First-principles data

Q: What does r2SCAN+rVV10 give for the reaction Mo(NtBu)2(NMe2)2 → Mo(NtBu)2(NMe2)* + NMe2* (Mo(NtBu)2(NMe2)2 = bis(tert-butylimido)bis(dimethylamido)molybdenum) at a full inhibitor layer of bis(dimethylamino)dimethylsilane (bound by SiMe2(NMe2)2 → SiC4H12N* + C2H6N*; 1.1 per nm²), less one molecule per cell, on clean TiN (100) facet (1.78 nm² of surface per supercell) (remark: not checked against measurements)?
A: The reaction energy from the separated reactants to the adsorbed products is -3.47 eV.

Q: What does HSE06 give for V_O + 1H defect complex in low-density a-InGaZnO4, ρ = 5.24 g cm⁻³ (average of 5 sites, each surrounded by 2 Ga + 1 Zn) (remark: a learned potential made the glass; not checked against measurements)?
A: The lowest single-hop barrier from metal-bound H to hydroxyl, charge state +1 is 1.53 eV.

Q: What does optB88-vdW//r2SCAN+rVV10 give for the reaction [C2H3O2]* + MoF6 → F* + [C2H3O2]MoF5 at a full inhibitor layer of acetic acid (bound by AcOH + NH2* → C2H3O2* + NH3; 4.3 per nm²), less one molecule per cell, on a-Si3N4 slab terminated by NH2 (4.3 nm⁻²) and NH (4.3 nm⁻²) (1.16 nm² of surface per supercell) (remark: not checked against measurements; its edge-sharing tetrahedra may be unusually reactive; one patch of a glass that a learned potential made; the by-product is still bonded; the slab has a lower form)?
A: The energy of the intermediate complex still containing the by-product with respect to the isolated reactants is 0.13 eV.

Q: What does RPBE//rev-vdW-DF2 give for MoOCp adsorbed on Mo(111) (remark: the same calculation in rev-vdW-DF2 missed its lab check)?
A: The E_f (vs. Mo(s), CH4(g), H2O(g), H2(g)) is 4.28 eV.